{"formula": "Au3GeP7", "sg": "P2_1/m, #11", "xc": "Boltzmann equation in the hybrid HSE06", "remark": "without scattering by electrons; metallic, and in good metals electrons carry most of the heat; the lattice part leaves out scattering by electrons, so may be too high", "HSE06 anisotropy ratio (max/min) of the lattice thermal conductivity at 300 K": 1.5, "smallest eigenvalue of the HSE06 κ_l tensor at 300 K [W/mK]": 1.34, "direction-averaged lattice thermal conductivity κ_lat at 300 K from the HSE06 phonon BTE [W/mK]": 1.59}
{"formula": "ilmenite-type manganese metastannate", "xc": "Boltzmann equation in the hybrid HSE06", "remark": "without scattering by spins", "HSE06 anisotropy ratio (max/min) of the lattice thermal conductivity at 300 K": 1.33, "smallest eigenvalue of the HSE06 κ_l tensor at 300 K [W/mK]": 6.61, "direction-averaged lattice thermal conductivity κ_lat at 300 K from the HSE06 phonon BTE [W/mK]": 8.04}
{"formula": "Cd2MnTe3", "sg": "P3m1", "xc": "Boltzmann equation in the hybrid HSE06", "remark": "without scattering by spins", "HSE06 anisotropy ratio (max/min) of the lattice thermal conductivity at 300 K": 1.16, "smallest eigenvalue of the HSE06 κ_l tensor at 300 K [W/mK]": 5.40, "direction-averaged lattice thermal conductivity κ_lat at 300 K from the HSE06 phonon BTE [W/mK]": 5.97}
{"formula": "Bi2FeGaO6", "sg": "P1, #1", "xc": "Boltzmann equation in the hybrid HSE06", "remark": "without scattering by spins", "HSE06 anisotropy ratio (max/min) of the lattice thermal conductivity at 300 K": 2.27, "smallest eigenvalue of the HSE06 κ_l tensor at 300 K [W/mK]": 1.53, "direction-averaged lattice thermal conductivity κ_lat at 300 K from the HSE06 phonon BTE [W/mK]": 2.51}
{"formula": "CuNiV4O12", "sg": "C2", "xc": "Boltzmann equation in the hybrid HSE06", "remark": "without scattering by spins", "HSE06 anisotropy ratio (max/min) of the lattice thermal conductivity at 300 K": 1.6, "smallest eigenvalue of the HSE06 κ_l tensor at 300 K [W/mK]": 1.84, "direction-averaged lattice thermal conductivity κ_lat at 300 K from the HSE06 phonon BTE [W/mK]": 2.32}
{"formula": "V2Si2O7", "sg": "P-1", "xc": "Boltzmann equation in the hybrid HSE06", "remark": "without scattering by spins", "HSE06 anisotropy ratio (max/min) of the lattice thermal conductivity at 300 K": 1.05, "smallest eigenvalue of the HSE06 κ_l tensor at 300 K [W/mK]": 6.20, "direction-averaged lattice thermal conductivity κ_lat at 300 K from the HSE06 phonon BTE [W/mK]": 6.37}
{"formula": "Sr4BiO7", "sg": "P2_1, #4", "xc": "Boltzmann equation in the hybrid HSE06", "remark": "without scattering by spins", "HSE06 anisotropy ratio (max/min) of the lattice thermal conductivity at 300 K": 1.21, "smallest eigenvalue of the HSE06 κ_l tensor at 300 K [W/mK]": 1.50, "direction-averaged lattice thermal conductivity κ_lat at 300 K from the HSE06 phonon BTE [W/mK]": 1.67}
{"formula": "Rb2Mn3Te4", "sg": "Ibam", "xc": "Boltzmann equation in the hybrid HSE06", "remark": "without scattering by spins", "HSE06 anisotropy ratio (max/min) of the lattice thermal conductivity at 300 K": 1.89, "smallest eigenvalue of the HSE06 κ_l tensor at 300 K [W/mK]": 0.36, "direction-averaged lattice thermal conductivity κ_lat at 300 K from the HSE06 phonon BTE [W/mK]": 0.54}
{"formula": "Gd2HfO5", "sg": "Cmcm, #63", "xc": "Boltzmann equation in the hybrid HSE06", "remark": "without scattering by spins", "HSE06 anisotropy ratio (max/min) of the lattice thermal conductivity at 300 K": 1.65, "smallest eigenvalue of the HSE06 κ_l tensor at 300 K [W/mK]": 7.15, "direction-averaged lattice thermal conductivity κ_lat at 300 K from the HSE06 phonon BTE [W/mK]": 9.72}
{"formula": "Y3VO6", "sg": "R-3, #148", "xc": "Boltzmann equation in the hybrid HSE06", "remark": "without scattering by spins", "HSE06 anisotropy ratio (max/min) of the lattice thermal conductivity at 300 K": 1.1, "smallest eigenvalue of the HSE06 κ_l tensor at 300 K [W/mK]": 8.06, "direction-averaged lattice thermal conductivity κ_lat at 300 K from the HSE06 phonon BTE [W/mK]": 8.61}
{"formula": "CaCuF4", "sg": "I4/mcm, #140", "xc": "Boltzmann equation in the hybrid HSE06", "remark": "without scattering by spins", "HSE06 anisotropy ratio (max/min) of the lattice thermal conductivity at 300 K": 1.13, "smallest eigenvalue of the HSE06 κ_l tensor at 300 K [W/mK]": 3.99, "direction-averaged lattice thermal conductivity κ_lat at 300 K from the HSE06 phonon BTE [W/mK]": 4.16}
{"formula": "α-vanadia", "xc": "Boltzmann equation in the hybrid HSE06+D3", "HSE06 anisotropy ratio (max/min) of the lattice thermal conductivity at 300 K": 3.9, "κ_C/(κ_P + κ_C) at 300 K (phonon BTE, HSE06) [%]": 5.21, "mode-averaged phonon linewidth normalized by frequency at 300 K with the HSE06 hybrid functional [%]": 2.3, "smallest eigenvalue of the HSE06 κ_l tensor at 300 K [W/mK]": 2.69, "direction-averaged lattice thermal conductivity κ_lat at 300 K from the HSE06 phonon BTE [W/mK]": 6.53, "measured": "thermal conductivity = 4.4 W/(m K) (298 K)"}